At the r²SCAN level, S substituting for Al at the Σ5 (210)[001] symmetric tilt grain boundary in NiAl with the CsCl structure (substituted for Al where the boundary is most open, one solute atom per 0.73 nm² of grain boundary) (remark: not checked against measurements) shows a segregation energy relative to a substitutional site in bulk NiAl (negative = favorable segregation) of -1.90 eV.

According to CCSD(T)//ωB97X-D3(BJ), gaseous HfBr(NMe2) (name: bromo(dimethylamido)hafnium) (remark: not checked against measurements; the spin-orbit correction may lower a closed shell slightly too much) has a vertical IE of 6.93 eV, a first adiabatic ionization energy of 6.68 eV, a vertical EA of 0.45 eV and an EA_ad of 0.64 eV.

According to r²SCAN, one impact of a neutral 35 eV Ar atom on Si(100)-2×1 fully covered by Cl-Si-Si-Cl dimers (incident along the normal, on a line that passes 1.91 Å from Si 1.2 Å below the top and 0.14 Å from Si 2.5 Å below the top, slab at 0 K, at the moment of the greatest force on the projectile) (remark: not checked against measurements; one trajectory, not a mean) has a P.E. w.r.t. the resting slab and a non-interacting projectile of 18.18 eV.

According to harmonic transition-state theory on rev-vdW-DF2, the surface reaction SiI₃OC(CH₃)(CHC(CH₃)(O))(ads) → acac(ads) + SiI₃(ads) on NiSi₂(111) with Si termination (acac: acetylacetonate) (remark: this method missed its lab check on barriers; only an estimate, as no saddle converged) has a log₁₀(k_−1/s⁻¹), reverse step, per site with θ = 1 for each reacting adsorbate, T = 300 °C of 3.1 and a base-10 logarithm of the reactive sticking coefficient at 300 °C of 0.0.

At the PBEsol ΔSCF on r2SCAN+rVV10 geometries level, a Cl atom (bonded to 3 Ru of the surface) of the adsorbed product of the step TiCl4 → TiCl3* + Cl* on Ru(0001), with a quarter layer of O in hcp hollows (2×2) (coverage 0.99 per nm²) (remark: its lab check passed, but had no case like this; the product may have lower forms) shows a Cl 2p3/2 binding energy (referenced to the Fermi level, calibrated to one measured line) of 198.73 eV.

According to RPBE//r2SCAN+rVV10, the reaction Zn* + 2 Cl* + pyridine(g) → Zn vacancy + ZnCl2(py)(g) (py = pyridine) at a top Zn atom (originally bonded to 4 Cl) on δ-ZnCl2(100) (1.82 nm² cell) (remark: not checked against measurements) has a net reaction energy per atom removed of 0.45 eV.

At the r²SCAN level, the Σ9 (771)/(-5-57)[1-10] asymmetric tilt grain boundary in diamond-cubic Ge (remark: not checked against measurements; a lower structure may exist) shows a separation work with plain, relaxed crystal surfaces as the final state of 1.98 J/m^2.

At the r2SCAN on r2SCAN+rVV10 geometries level, the reaction Si-O + HF → Si-F + H-O of one molecule with one Si-O bond in SiO₂ (amorphous, densified) (for one 1.65 Å Si–O bond chosen for its low-energy transition state, attacked Si coordinated by 4 O, leaving O by 2 Si, Si–O–Si angle 123°) (remark: the same calculation in r2SCAN+rVV10 missed its lab check on reaction energies; the glass is a bond-switching model) shows an overall reaction energy from the free gas molecule and guest-free glass to the product (negative if downhill) of -1.07 eV.

At the transition-state theory on r2SCAN+rVV10 level, tricarbonyl(cycloheptatriene)molybdenum adsorbed on a full inhibitor layer of aniline (bound by aniline → C6H6N* + ½ H2; 2.0 per nm²) on bare W(110) slab (1.48 nm² supercell, gas pressure 10 Pa) (remark: not checked against measurements; with estimated vibrations) shows a log10(equilibrium coverage) of the molecularly adsorbed species at 250 °C, as a fraction of sites and with reactions neglected of -3.5.

According to ωB97M-V//r2SCAN+rVV10, the reaction Hf(NMe2)* + Cl* + HNMe2(g) → Hf(NMe2)2* + HCl(g) at a top Hf atom (originally bonded to 4 O and 3 Cl) on surface-chlorinated monoclinic HfO₂(1̄11) (Cl coverage: 9.2 atoms/nm²) (1.31 nm² surface cell) (remark: not checked against measurements; includes the strain of a crowded layer; may include a rearrangement of the surface) has a reaction energy of the ligand uptake step of 0.82 eV.

According to r2SCAN ΔSCF on r2SCAN+rVV10 geometries, a C atom (in C4F6; bonded to 2 C and F; one of 2 alike) of reacted hexafluorobutadiene (inserted into a surface Ge-Si bond) on (2×1)-reconstructed Si₀.₅Ge₀.₅(100) with each dimer atom capped by a single H (at a coverage of 0.82/nm²) (remark: not checked against measurements; one random arrangement of the alloy; other products may be lower) has an initial-state part of the C 1s shift (relative to C bonded to 2 C and F in gaseous C4F6) of -0.26 eV.

According to ωB97M-V/SMD//B3LYP-D4 with no outer waters, the aqueous [Fe(C₃H₄N₂)(H₂O)₅]²⁺ ion (octahedral, quintet, ligand bound by 1 ring N, protonated at ring N; ligand, in any protonation state: imidazole) has an E(HOMO) of -8.844 eV, a LUMO energy (may be a diffuse state) of 0.375 eV, a ΔG_solv (implicit solvent) of -828.9 kJ mol⁻¹ and a magnitude of the dipole moment with the center of mass as origin of 7.60 D.

At the PBEsol + Landauer transport level, Ti solutes at the symmetric Σ11 (113)[11̄0] tilt boundary in fcc Ir (substitutional at Ir site, 8.16 solute atoms/nm²) (remark: the same calculation in r2SCAN missed its lab check on pure metals' clean boundaries; the solute hardly binds there; the solute's site lies off the boundary plane; may not be converged) shows a solute-induced increase in specific grain boundary resistance of 0.884 fΩ m², a RA of 1.16 fΩ m², a mean electron reflectivity of 70.4 % and a ballistic Landauer conductance per unit area of 0.6059 ×10¹⁵ S/m².

According to r2SCAN with semicore states, a Ga atom (bonded to 5 O at 1.85 to 2.02 Å) in amorphous In-Ga-Zn oxide (In:Ga:Zn = 2:3:1) (defect-free, quenched sample 2) (remark: such values missed their lab check; a learned potential made the glass; the sign means little, as η is near 1) has a quadrupole interaction constant C_Q of the ⁷¹Ga nucleus of -19.5 MHz.

According to DD-RSH-CAM, Zr on In's site in ZnInGaO4 in R3m has a d_NN(Zr–O) at q = +1 of 2.09 Å and a displacement of Zr from the lattice site in charge state +1 of 0.21 Å.

At the vdW-DF2 level, AlCl₃ on the bare gold (111) surface (molecular adsorbate, areal density 0.86 nm⁻²) (remark: the real surface's reconstruction is left out) shows a shortest bond from adsorbate Al to surface Au of 2.63 Å.

At the HSE06 on r2SCAN geometries level, an O atom (bonded to 4 In; 2.81 Å from the defect) at an O vacancy holding two H (charge +2; as one H on metal and a hydroxyl; the missing O was bonded to 1 In and 2 Ga; nearest metals Ga at 1.6 Å, In at 2.1 Å, Ga at 2.7 Å, Ga at 3.0 Å and In at 3.2 Å) in amorphous In-Ga-O with In:Ga = 1:1 (remark: such values missed their lab check; a learned potential made the glass) shows a ¹⁷O quadrupole coupling C_Q (eQV_zz/h) of 1.86 MHz.

According to LAK on r2SCAN geometries, an O atom (bonded to 1 In and 3 Zn; 2.74 Å from the defect) at an O vacancy (charge +2; the missing O was bonded to 1 In, 1 Ga and 2 Zn; nearest metals In at 2.3 Å, Zn at 2.4 Å, Zn at 2.5 Å, Ga at 3.1 Å and Zn at 3.2 Å) in amorphous mixed oxide of indium, gallium and zinc in the atomic proportions 4:1:1 (remark: such values missed their lab check; a learned potential made the glass; includes a lasting rearrangement of the glass) has a ¹⁷O quadrupole coupling C_Q (eQV_zz/h) of 2.15 MHz.

At the r2SCAN+rVV10 with HSE06 band edges level, the point defect Zr_W in tungstenite (tungsten(IV) sulfide) in P6₃/mmc (remark: such peaks were too low in GaN) shows an emission peak energy for radiative hole capture in charge state -2 of 0.80 eV.

At the HSE level, tetragonal (P42/nmc) ZrO2 with Y on 3.12% of the cation sites, Ga on 3.12% of the cation sites and compensating vacancies on 1.56% of the O sites (stress-free, one quasi-random Zr30YGaO63 cell) (remark: not checked against measurements) shows a theoretical E_g (counting any defect levels) of 5.68 eV.

At the PBE0-D3(BJ)/SMD//B3LYP-D4 with no outer waters and a literature proton hydration energy level, the aqueous equilibrium [Co(C2H4NO2)(H2O)4]⁺ ⇌ [Co(C2H4NO2)(OH)(H2O)3] + H⁺ (ligand, in any protonation state: glycinate) (remark: the same calculation in ωB97M-V/SMD missed its lab check; the method's mean absolute error on like measurements is 4.1 log units) shows an ionisation constant pKa at 25 °C of 13.0.

At the LAK ΔSCF on r2SCAN geometries level, a Ga atom (neighbours O at 1.81, 1.84, 1.85 and 1.90 Å; nearest metal Zn at 2.84 Å) in amorphous mixed oxide of indium, gallium and zinc in the atomic proportions 1:1:2 (no defects, quench #3) (remark: not checked against measurements; a learned potential made the glass) shows a Ga 2p chemical shift in binding energy, referenced to the average of all Ga sites in the defect-free film of 0.30 eV.

According to r2SCAN-D4//ωB97X-D3(BJ), gaseous Co(SiH3)(CO)2 (remark: a ground state's spin is unsure) has a spin-state splitting (singlet minus triplet) of -18.6 kJ mol⁻¹.

At the ωB97M-V without VV10//ωB97X-D3(BJ) level, gaseous W(C6H6)(CO)2 (name: (benzene)dicarbonyltungsten) shows an electric dipole moment of 4.02 D.

According to CCSD(T)//ωB97X-D3(BJ), the ionizing collision of an electron with a free SiOClBr molecule producing SiOCl + Br⁺ + 2e (remark: not checked against measurements) has a thermochemical threshold E_th(0 K) of 15.26 eV.

According to harmonic transition-state theory on r2SCAN+rVV10//rev-vdW-DF2, the reaction MoH2(cyclo[CCHCHCHCH])(Cp)* → MoH2(Cp)* + cyclo[CCHCHCHCH]* on Mo(110) (remark: the same calculation in rev-vdW-DF2 missed its lab check on barriers) has a log10 of the forward rate coefficient in s⁻¹ at 200 °C of 4.5, a log10 of the forward rate coefficient in s⁻¹ at 300 °C of 6.0, a log10 of the forward rate coefficient in s⁻¹ at 400 °C of 7.0 and a log₁₀(k_−1/s⁻¹), reverse step, per site with θ = 1 for each reacting adsorbate, T = 300 °C of 6.2.

According to r2SCAN with half a core hole, an O atom (neighbours Zn at 2.02 Å (which has 4 O), Zn at 2.03 Å (4 O), Zn at 2.08 Å (4 O), In at 2.17 Å (6 O)) in amorphous In-Zn-O with In:Zn = 1:3 (quenched, defect-free, sample ID 4, 1 eV broadening applied, energy calibrant: measured ZnO peak) (remark: not checked against measurements; a learned potential made the glass) has an O K-edge XAS peak cross-section (1st of 3 peaks) of 1.48 Mb, a peak absorption cross section at the oxygen K edge (2nd peak out of 3) of 0.81 Mb and an O K-edge XANES peak cross-section (peak 3 of 3) of 0.48 Mb.

At the ωB97M-V//ωB97X-D3(BJ) level, gaseous S2F2 (name: disulfur difluoride) shows a S 3p character of the excess-electron orbital in the relaxed anion of 79 %, a F 2p character of the excess-electron orbital in the relaxed anion of 17 % and a r_rms (added-electron orbital, anion at its optimized geometry) of 1.8 Å.

According to r2SCAN ΔSCF on HSE06 geometries, a Si atom (bonded to 4 O at 1.61 to 1.64 Å; 5.6 Å from the defect's centre; 5.3 Å into the amorphous SiO2 from the interface) at interstitial H (charge -1; 3.0 Å into the amorphous SiO2 from the interface) in a stack of amorphous SiO₂ capped with amorphous HfO₂ (remark: atoms' shifts narrowly missed their lab check; one small model of the interface; includes a wider rearrangement of the stack; the frozen core made Si's shifts 12% too large in test molecules) has a defect-induced shift in the Si 2p binding energy of the same atom of -0.02 eV.

According to CCSD(T)//ωB97X-D3(BJ), the gas-phase dissociative electron attachment e⁻ + Co(SiH3)(CO) → Co(SiH3)⁻ + CO (remark: not checked against measurements; a ground state's spin is unsure) has a thermochemical threshold E_th(0 K) of 0.60 eV.

At the transition-state theory on r2SCAN+rVV10 (no better than guessing on published processes) level, the initial uptake of RuO4 after the inhibitor 1-hexyne (100 Pa; a layer with a one-molecule gap in each cell wherever it stays) on bare Cu(111) versus methylated amorphous SiO2 (a model of SiOCH), with 2.8 Si-CH3 and 1.4 OH per nm² (precursor at 10 Pa) (remark: this method missed its lab check on sticking probabilities; first steps on ideal surfaces, not a film's selectivity; one patch of a glass that a learned potential made; the slab may have a lower form; this approach missed its lab check on selectivity; uptake on Cu(111) may be too high; uptake on SiOCH may be too low) shows a log10 of the uptake rate ratio of Cu(111) to SiOCH at 250 °C of 11.5 and a log10 of the uptake rate ratio of Cu(111) to SiOCH at 350 °C of 10.2.

At the RPBE level, SiC in P63mc (4H polytype, in hydrostatic tension) (remark: not checked against measurements) shows a theoretical strength in hydrostatic tension at the first true-stress peak of 35.3 GPa and an average linear strain (engineering) at peak stress of 16 %.